DFT results

Br6 Mg1 Sn1 (#148), +3% biaxial strain in the (0001) plane | r2SCAN | E_strained − E_unstrained 5.493 meV/atom | mean in-plane stress (negative in compression) 0.927 GPa
chalcopyrite zinc silicon phosphide, -2% uniaxial strain along [110] | PBEsol (remark: doubtful) | total (electronic + ionic) dielectric constant 12.5 [expt.: unstrained ZnSiP2 (I-42d): static permittivity 11.2]
La2 Mg1 O6 Si1 (#148) | PBEsol | bulk elastic modulus 176 GPa
Ir1 Mg1 Mo1 Ru1 (#216), on the lattice of MgTaRuIr | PBEsol+SOC | theoretical energy band gap 0.00 eV
CuZn2WAs4 (I-42m) | MACE-MPA-0 (machine-learned potential) | VRH shear modulus G 12.51 GPa | Young's modulus E in the Hill approximation 35.31 GPa | elastic modulus C11 84.10 GPa | elastic modulus C12 63.13 GPa | elastic modulus C13 57.77 GPa | elastic modulus C33 74.27 GPa
SrPb5S6 (C2/m), at 1.5 GPa | PBEsol | mean atomic volume 25.3 Å3/atom
As2 H3 K3 Na3 Sb1 (#146) | PBEsol | ΔE_f -0.31 eV per atom
Bi2 Cd1 Se2 Te2 (#5) | PBEsol | min. optical phonon freq. at Γ (imag. as negative) 33.36 cm-1